wurtzite GaSb [P63mc] was studied in r2SCAN+rVV10 shifted to the HSE06 gap, where its refractive index at long wavelengths equals 3.60, its electronic permittivity equals 12.9, its refractive index at 589 nm equals 4.52, its birefringence at long wavelengths equals 0.046, its birefringence at 589 nm equals 0.208 and its onset of direct absorption at 1 per μm equals 0.99 eV. Measurements on GaSb (F-43m) find a refractive index of 3.9. Measurements on GaSb (zincblende, F-43m) find an electronic permittivity of 14.44 (4 K, infrared reflectivity).
Within r2SCAN+rVV10 shifted to the HSE06 gap, Sr5Sb4 [#64] is found to have a refractive index at long wavelengths of 3.06, an electronic permittivity of 9.34, a refractive index at 589 nm of 3.61, a birefringence at long wavelengths of 0.102, a birefringence at 589 nm of 0.136 and an onset of direct absorption at 1 per μm of 1.00 eV.